| Formula | Symmetry | Method | Powder SHG coefficient [pm/V] | Largest nonlinear optical coefficient d with fundamental and second harmonic polarised in the same direction [pm/V] | Miller's ratio [pm/V] |
|---|---|---|---|---|---|
| Zn₂Sn₂AsP₃ | C2 | r2SCAN | 89.5 | 131 | 0.085 |
| CaCu₂SiS₄ | I4̄2m | r2SCAN | 4.43 | 6.05 | 0.033 |